{"formula": "Ca2BrF3", "sg": "Pn-3m, cubic", "xc": "PBEsol", "average ε∞": 2.716, "long-wavelength refractive index n∞ averaged over polarisation directions": 1.648, "optical anisotropy Δn (ne − no)": 0.000}